DFT results

| formula | system | theory | remark | vacuum level of the positively polarized surface relative to the negatively polarized surface [eV] |
|---|---|---|---|---|
| free-standing Hf$_{0.5}$Zr$_{0.5}$O$_2$ slab (parent phase: polar orthorhombic Pca21, orientation: (001), cation layers: 6) | polar along c, alternating Hf/Zr cation planes, 26 Å² surface cell with 4 H$_2$O added per face, faces named after the polarization direction as cut | r²SCAN on r²SCAN+rVV10 geometries | not checked against measurements; the film left that phase as it relaxed, and what it became depends on the search; some molecules are loosely bound and turn easily; sensitive to the arrangement of H | -1.52 |
| unsupported (0001) nanosheet of 6 cation layers taken from the wurtzite polymorph of GaN (P6_3mc) | 2 by 2 cell, the positive face taking up 2 Cl⁻ and the negative face the same number of H⁺ for every 35 Å² | r²SCAN on r²SCAN+rVV10 geometries | not checked against measurements; unsure, as the film's gap is nearly or fully closed in r2SCAN+rVV10; sensitive to the arrangement of H | -1.21 |
| free-standing HfO$_2$ slab (parent phase: polar orthorhombic Pca21, orientation: (001), cation layers: 6) | polar c axis, 2 H$_2$O adsorbed on each surface per 26 Å² cell, surfaces labeled by the as-cut polarization | HSE06 on r²SCAN+rVV10 geometries | not checked against measurements; the film left that phase as it relaxed, and what it became depends on the search; sensitive to the arrangement of H | -0.46 |